Simulation summary

Formula; System; Functional; Remark; Result
gas-phase dissociative electron attachment e⁻ + HfCpMe2 → HfCpMe + CH3⁻; -; ωB97M-V//ωB97X-D3(BJ); "not checked against measurements; spin-contaminated"; thermochemical threshold at 0 K 3.04 eV
monoclinic Ga₂O₃; pair made of the H interstitial and the H interstitial, in its lowest form at each charge; DD-r2SCAN; not checked against measurements; "lowest eigenvalue of the elastic dipole tensor in charge state 0 (positive for lattice expansion) 5.9 eV; P_2 (q = 0), elastic dipole tensor eigenvalue with P_1 ≤ P_2 ≤ P_3 (positive for expansion) 7.2 eV; largest principal value of the elastic dipole tensor in charge state 0 (positive for lattice expansion) 10.5 eV"
reaction MoCpN(CO)* → MoCp(CO)* + N* on Mo(110); -; RPBE//rev-vdW-DF2; the top lies below the separated reactants or products; forward activation barrier from the adsorbed reactant 0.80 eV
O vacancy with added H near the amorphous HfO₂/amorphous In₂O₃ interface; 2.0 Å into the amorphous HfO2 from interface 1; HSE06; "one site in one model; shallow levels aren't counted; the passivant doesn't stay bonded at the defect"; equilibrium charge state over the entire bandgap of amorphous In₂O₃ 3 e